NaBaAgHfSe4 [I-4] by HISS => theoretical band gap Eg 2.8 eV
NbAuIn2 [P4/mmm] by OFR2 => density of states within about 0.2 eV of the Fermi energy 0.361 states/eV per atom, average electron speed at the Fermi level 4.657 10⁵ m/s
Ge2 Ni3 Pt1 [#99] by PET-OMat-S (machine-learned potential) => heat of formation -0.3 eV atom⁻¹
HfAg5 [P-62m] by r2SCAN+SOC => density of states within about 0.2 eV of the Fermi energy 0.606 states/eV per atom
mercury(II) metavanadate [#12] by r2SCAN+rVV10 => electron effective mass m* 1.32 m_e
tantalum pentoxide [#55] by revTPSS (remark: doubtful: it includes the strain energy of another functional's geometry) => structural energy difference relative to the Cmmm form 84.63 meV/atom
Cu1 Ga1 Hf2 [#38] by DFT (PBEsol) => Poisson's ratio (Voigt–Reuss–Hill average) 0.293, isotropic aggregate VP 4.376 km s⁻¹, polycrystalline transverse sound velocity 2.367 km s⁻¹, Debye temperature derived from elastic moduli 303.9 K
Ba2 Mg2 O2 Se1 Te1 [#156] by r2SCAN+D3(BJ) => static k value 9
Au1 Hf1 Ni1 Ti1 [#99] by LAK => heat of formation -0.3 eV atom⁻¹
TaN2F4 [P-1], +3% uniaxial strain along [001] by rVV10 => theoretical band gap Eg 0.0 eV
Al1 As2 Ga5 P4 [#156], +1% uniaxial strain along [11-20] by HSE06 hybrid DFT => lowest zone-center optical phonon frequency (negative if imaginary) 45.17 cm-1
germanium ditelluride [#60] by DFT (PBEsol) => theoretical density 6.294 g/cc, mean NN distance 2.876 Å, cell parameter a 5.924 Å, lattice parameter b 7.495 Å, cell length c 7.791 Å, mean distance between the tellurium site and the 3 closest atoms 2.898 Å
Ba1 Ca1 Mo4 O8 [#38], +1.2% uniaxial strain along [001] by PBEsol+DMFT => maximum PM-phase persistent d-shell moment 0.751 μB, highest instantaneous on-site magnetic moment of the d electrons 1.728 μB, m*/m_band 2.780
CuAu-ordered copper gallium sulfide by HSE06 hybrid DFT => theoretical density 4.336 g/cc, mean NN distance 2.305 Å, cell parameter a 3.728 Å, cell length c 5.440 Å, mean distance between the sulfur site and the 4 closest atoms 2.307 Å; vs experimental value: CuGaS2 (I-42d): density 4.45 g/cm³ (single crystal)
Al1 Hf1 O6 Sr2 [#225] by MACE-MPA-0 (machine-learned potential) (remark: without LO-TO splitting) => highest Γ-point phonon frequency 737 cm-1
Pb6 S3 Se2 [#5] by HSE06 hybrid DFT => theoretical band gap Eg 0.0 eV